Calculated properties

Within r2SCAN+rVV10, the (001) surface of InAu<sub>2</sub>Mg<sub>7</sub> (#139) is found to have a surface energy of 0.95 J/m2.
The (010) surface of CdMg<sub>2</sub>TeSe<sub>2</sub> (#36) was studied in DFT-r2SCAN, where its surface energy equals 0.40 J/m2.
Within DFT-r2SCAN, the (331) surface of BeMnTi<sub>2</sub> (#225) (spin polarization neglected) is found to have a surface energy of 2.64 J/m2.
Within r2SCAN+D4, the (001) surface of ZrS3 (P21/m) is found to have a surface energy of 0.13 J/m2.
Within DFT-r2SCAN, the (111) surface of Be<sub>2</sub>CaTe<sub>3</sub> (#9) is found to have a surface energy of 0.34 J/m2.
Within DFT-r2SCAN, the (110) surface of Au<sub>4</sub>K<sub>3</sub>Cs<sub>12</sub> (#229) is found to have a surface energy of 0.11 J/m2.
The (0001) surface of GeAs<sub>2</sub>Te<sub>4</sub> (#166) was studied in r2SCAN+D4, where its surface energy equals 0.14 J/m2.
Within DFT-r2SCAN, the (110) surface of GaFeMn (#129) is found to have a surface energy of 1.39 J/m2.